GaN, complex formed by a P-on-N substitution and a vacant N site, charge 0, spin 1/2, about Cs symmetry, nucleus: Ga with 3 N at 1.96 to 1.97 Å and 1 Ga at 2.65 Å, 3.2 Å from the atom with the most spin by HSE06 => CQ(⁶⁹Ga) 21.0 MHz, asymmetry parameter η 0.68, atomic spin population (Voronoi partitioning) 0.108 electrons, PAW-sphere s spin population of the atom 0.026 electrons, net p-electron spin within the atom's projector augmented-wave sphere 0.038 electrons, d-orbital spin population in the atom's PAW sphere 0.009 electrons
beta-Ga2O3 (space group C2/m), N-on-O substitution, charge 0, spin 1/2, on the O site with 3 Ga at a mean 1.87 Å, about Cs symmetry, nucleus: Ga with 5 O at 1.95 to 2.11 Å and 1 N at 1.96 Å, 1.96 Å from the atom with the most spin by HSE06 => CQ(⁶⁹Ga) -23.4 MHz, asymmetry parameter η 0.81, atomic spin population (Voronoi partitioning) -0.004 electrons, PAW-sphere s spin population of the atom -0.006 electrons, net p-electron spin within the atom's projector augmented-wave sphere -0.008 electrons, d-orbital spin population in the atom's PAW sphere 0.004 electrons
4H-SiC (space group P63mc), Ga on Si's site, 4H polytype, charge 0, spin 1/2, on the hexagonal site of Si, about C1 symmetry, nucleus: Ga with 4 C at 1.98 to 2.06 Å, part of the defect, 2.06 Å from the atom with the most spin by PBEsol on HSE06 geometries => CQ(⁶⁹Ga) 20.0 MHz, atomic spin population (Voronoi partitioning) 0.020 electrons
GaInO4Zn (space group P2/m), oxygen–zinc divacancy, Ga and Zn ordered in rows, charge +1, spin 1/2, on the O site with 2 Ga and 2 Zn at a mean 1.99 Å, about C1 symmetry, nucleus: Ga with 4 O at 1.84 to 1.96 Å, 3.84 Å from the atom with the most spin by r²SCAN on HSE06 geometries (remark: the sign means little, as η is near 1) => CQ(⁶⁹Ga) 19.0 MHz